Computed values

At the MACE-MPA-0 (machine-learned potential) level, a neutral Hg-on-Cd antisite (next to 3 Se and 1 Te) in Cd2HgSeTe2 in P3m1 (36-atom cell, from the pure elements) shows a formation energy of 0.78 eV.

According to rev-vdW-DF2, a neutral Pt antisite on the Ge site (Pt$_\text{Ge}$) in tetragonal CaCuPtGe$_2$ in #119 (supercell size: 25 atoms, reference: pure elements) (remark: doubtful: it includes the strain energy of another functional's geometry) has a formation energy of 0.21 eV.

At the r²SCAN level, the neutral Ge vacancy (V$_\text{Ge}$) (site 1 of 2) in rhombohedral GeSi$_7$ in #160 (48-atom simulation cell, Ge-rich chemical potentials) shows a formation energy of 3.70 eV.

According to HSE06, a neutral C vacancy (site 1 of 2) in Hf4Ta2Al3C3 in C2/c (24-atom cell, from the pure elements) (remark: doubtful: it includes the strain energy of another functional's geometry) has a formation energy of 3.57 eV.

At the SevenNet-l3i5 (machine-learned potential) level, the neutral Li interstitial (Li$_\text{i}$) in orthorhombic Sc$_5$AlN$_6$ in #65 (supercell size: 24 atoms, reference: pure elements) shows a formation energy of 2.40 eV.

According to r2SCAN+SOC, a neutral Ta-on-Ti antisite (site 3 of 3) in Ti3TaWC5 in R3m (40-atom cell, from the pure elements) has a formation energy of 0.79 eV.

At the PBEsol level, a neutral Al antisite on the Ti site (Al$_\text{Ti}$) in tetragonal TiW$_2$Al$_5$ in #123 (supercell size: 32 atoms, reference: pure elements) shows a formation energy of 0.27 eV.

According to PBEsol, neutral interstitial Te (Te$_\text{i}$) in trigonal Hf$_6$NiTe$_2$ in #157 (supercell size: 27 atoms, reference: pure elements) has a formation energy of 2.94 eV.

At the r²SCAN level, a neutral Ca-on-Ta antisite in CaTaNO2 in I4/mcm (40-atom cell, from the pure elements) shows a formation energy of 7.03 eV.

According to PBEsol, a neutral Si vacancy (6-fold site) in Nb10Si7 in P-31m (34-atom cell, Nb-rich) has a formation energy of -0.01 eV.

At the PBEsol level, the neutral Li vacancy (V$_\text{Li}$) in orthorhombic Li$_2$FeBr$_4$ in #65 (supercell size: 28 atoms, reference: pure elements) shows a formation energy of 2.08 eV.

According to PBEsol, a neutral C antisite on the N site (C$_\text{N}$) (next to 2 Nb and 4 Ti) in tetragonal Ti$_2$Nb$_2$CN$_3$ in #123 (supercell size: 32 atoms, reference: pure elements) has a formation energy of 1.37 eV.

According to PBEsol, the neutral Sb vacancy (V$_\text{Sb}$) in rhombohedral Rb$_3$K$_2$AgSb$_2$ in #166 (supercell size: 32 atoms, reference: pure elements) has a formation energy of 2.81 eV.

According to LDA, the neutral N interstitial (N$_\text{i}$) in tetragonal Ni$_2$AgAl$_3$ in #123 (supercell size: 24 atoms, reference: pure elements) (remark: doubtful: it includes the strain energy of another functional's geometry) has a formation energy of 0.36 eV.

According to PBEsol, the neutral N vacancy (V$_\text{N}$) in trigonal Mn$_2$RuC$_6$N$_6$ in #162 (supercell size: 30 atoms, reference: pure elements) (remark: doubtful: the cell isn't fully relaxed) has a formation energy of 3.30 eV.

At the PET-OMAD-S (machine-learned potential) level, the neutral As vacancy (V$_\text{As}$) (site 1 of 3) in orthorhombic In$_4$PAs$_3$ in #31 (supercell size: 32 atoms, reference: pure elements) shows a formation energy of 2.15 eV.

According to PET-OMAD-S (machine-learned potential), a neutral Se antisite on the Sb site (Se$_\text{Sb}$) (site 1 of 4) in monoclinic Ge$_2$Sb$_4$SeTe$_7$ in #6 (supercell size: 28 atoms, reference: pure elements) (remark: doubtful: it includes the strain energy of another functional's geometry) has a formation energy of 0.92 eV.

At the HSE06 level, a neutral S antisite on the Si site (S$_\text{Si}$) in tetragonal Li$_2$RaSiS$_4$ in #121 (supercell size: 32 atoms, reference: pure elements) (remark: doubtful: it includes the strain energy of another functional's geometry) shows a formation energy of 5.58 eV.

At the LDA level, neutral interstitial La (La$_\text{i}$) in trigonal La$_2$Cu$_6$P$_3$ in #157 (supercell size: 33 atoms, reference: pure elements) (remark: doubtful: it includes the strain energy of another functional's geometry) shows a formation energy of 2.81 eV.

At the PBEsol level, the neutral Ca vacancy (V$_\text{Ca}$) in orthorhombic CaCuO$_2$ in #63 (supercell size: 32 atoms, reference: pure elements) shows a formation energy of 5.90 eV.

According to LDA, a neutral Se antisite on the Mo site (Se$_\text{Mo}$) (site 1 of 3) in orthorhombic WMo$_3$S$_4$Se$_4$ in #25 (supercell size: 24 atoms, reference: pure elements) (remark: doubtful: it includes the strain energy of another functional's geometry) has a formation energy of 5.52 eV.

At the r2SCAN+SOC level, a neutral Zn antisite on the Ga site (Zn$_\text{Ga}$) in hexagonal BaZnGa in #194 (supercell size: 24 atoms, reference: pure elements) shows a formation energy of 0.56 eV.

At the r2SCAN+SOC level, the neutral Se vacancy (V$_\text{Se}$) (3-fold site) in tetragonal In$_5$Se$_8$ in #119 (26-atom simulation cell, Se-rich chemical potentials) (remark: doubtful: it includes the strain energy of another functional's geometry) shows a formation energy of -0.43 eV.

At the rSCAN level, a neutral Sb antisite on the As site (Sb$_\text{As}$) (site 1 of 2) in orthorhombic In$_3$PAsSb in #25 (supercell size: 24 atoms, reference: pure elements) (remark: doubtful: it includes the strain energy of another functional's geometry) shows a formation energy of 0.41 eV.

At the HSE06 level, a neutral Cu-on-Sn antisite in Ag2CuSn in P4/mmm (32-atom cell, from the pure elements) (remark: doubtful: it includes the strain energy of another functional's geometry) shows a formation energy of 0.07 eV.

At the TM level, the neutral Al vacancy (V$_\text{Al}$) (next to 8 Al, 3 Ti and 1 W) in monoclinic TiNbWAl$_9$ in #8 (supercell size: 36 atoms, reference: pure elements) (remark: doubtful: it includes the strain energy of another functional's geometry) shows a formation energy of 2.49 eV.

According to r2SCAN+rVV10, a neutral O interstitial in Cs3RbBr4 in I4/mmm (32-atom cell, from the pure elements) has a formation energy of 1.13 eV.

At the r2SCAN+D3(BJ)-ATM level, a neutral cadmium vacancy defect (site 6 of 6) in Cd6SSeTe4 in P3m1 (36-atom cell, from the pure elements) (remark: doubtful: it includes the strain energy of another functional's geometry) shows a formation energy of 3.66 eV.

At the optB88-vdW level, a neutral Sn antisite on the Pb site (Sn$_\text{Pb}$) (site 1 of 2) in monoclinic Pb$_4$SnS$_5$ in #12 (supercell size: 30 atoms, reference: pure elements) (remark: doubtful: it includes the strain energy of another functional's geometry) shows a formation energy of 0.24 eV.

According to r²SCAN, a neutral C interstitial in HfZrCS in P-6m2 (32-atom cell, from the pure elements) has a formation energy of 2.96 eV.

According to PBEsol, a neutral Pd vacancy in V6CoPd in Pm-3 (32-atom cell, from the pure elements) has a formation energy of 3.63 eV.

At the PET-OMat-S (machine-learned potential) level, a neutral Ti antisite on the Hf site (Ti$_\text{Hf}$) in tetragonal HfTiNi$_2$Cu$_2$In$_2$ in #115 (supercell size: 32 atoms, reference: pure elements) shows a formation energy of 0.25 eV.